Computed values

1. GaBP2 (P3m1), -1.6% biaxial strain in the (0001) plane: PET-OMat-S (machine-learned potential) (remark: without LO-TO splitting) highest zone-center phonon 683 cm-1
2. MgHgCl$_{2}$Br$_{2}$ (No. 8): PET-OMat-S+D3(BJ) (machine-learned potential) (remark: without LO-TO splitting) highest zone-center phonon 272 cm-1
3. FeSe, sheet, +1.6% biaxial strain in its plane: PET-OMat-S (machine-learned potential) (remark: without LO-TO splitting) highest zone-center phonon 299 cm-1
4. Ni$_{5}$Pd$_{3}$ (No. 139): MACE-MPA-0 (machine-learned potential) (remark: without LO-TO splitting) highest zone-center phonon 267 cm-1
5. Pb$_{3}$HgTe$_{4}$ (No. 160): MACE-MPA-0 (machine-learned potential) (remark: without LO-TO splitting) highest zone-center phonon 128 cm-1
6. trigonal In4TeSeS2 (P3m1): PBE+D3(BJ) (remark: without LO-TO splitting) highest zone-center phonon 255 cm-1
7. VPBr (No. 187): DFT (LDA) (remark: without LO-TO splitting) highest zone-center phonon 316 cm-1
8. LaScAl$_{2}$O$_{6}$ (No. 44), at 4.5 GPa: DFT-PBEsol (remark: without LO-TO splitting) highest zone-center phonon 773 cm-1